[r²SCAN] Mg₃Ir₄Si (magnesium iridium silicide) [I4/mmm, tetragonal]: states at the Fermi level = 0.25 per eV per atom
[r²SCAN] Ca2CuGe3 [P6/mmm]: states at the Fermi level = 0.26 per eV per atom
[r²SCAN] Li2AgGe [R-3m]: states at the Fermi level = 0.14 per eV per atom
[r²SCAN] Y2ZrIr3 [P63/mmc]: states at the Fermi level = 0.48 per eV per atom
[r²SCAN] Sc₇Pd₂Se₂ (scandium palladium selenide) [Imm2, orthorhombic]: states at the Fermi level = 0.83 per eV per atom
[r²SCAN] Y₆SiS₅ [C2/m, monoclinic]: states at the Fermi level = 0.35 per eV per atom
[r²SCAN] Mg6IrIn2 [Immm]: states at the Fermi level = 0.37 per eV per atom
[r²SCAN] Y2IrSn [P4/mmm]: states at the Fermi level = 0.62 per eV per atom
[r²SCAN] CeNi9Si2 [I41/amd]: states at the Fermi level = 0.56 per eV per atom
[r²SCAN] Ba3Pd4P4 [Pmmm]: states at the Fermi level = 0.29 per eV per atom
[r²SCAN] intermetallic Ba₂Ag₅In₅ [Pmmm, orthorhombic]: states at the Fermi level = 0.46 per eV per atom
[r2SCAN+rVV10] LaHfSe₃ (lanthanum hafnium selenide) [C2/m, monoclinic]: states at the Fermi level = 0.35 per eV per atom
[r²SCAN] Sc6Ni13Ga4 [Im-3m]: states at the Fermi level = 0.46 per eV per atom
[r²SCAN] La8IrCu2 [C2/m]: states at the Fermi level = 0.81 per eV per atom
[r²SCAN] V₃S₄ (trivanadium tetrasulfide) [P6₃/m, hexagonal]: states at the Fermi level = 0.15 per eV per atom
[r²SCAN] intermetallic Sr₂Au₄ZnIn₃ [P4̄m2, tetragonal]: states at the Fermi level = 0.48 per eV per atom